PBE run on (110)-oriented VPtSi surface (space group F4̄3m, no. 216), 4.1 Å thick film finished: avg. NN distance rNN = 2.414 Å, separation of the film's two opposite outermost atomic planes = 2.039 Å, shortest interatomic distance = 2.396 Å
r²SCAN run on (100)-oriented LiC surface (space group Immm, no. 71), 10.9 Å thick film finished: avg. NN distance rNN = 1.712 Å, shortest interatomic distance = 1.250 Å
PBE run on epsilon-Ti2N (space group P42/mnm), (100) surface, 7.4 Å film finished: avg. NN distance rNN = 2.045 Å, separation of the film's two opposite outermost atomic planes = 6.348 Å, shortest interatomic distance = 1.977 Å
PBE run on TiMoC (space group P3m1), (11-20) surface, 6.0 Å film finished: avg. NN distance rNN = 2.050 Å, separation of the film's two opposite outermost atomic planes = 4.532 Å, shortest interatomic distance = 1.978 Å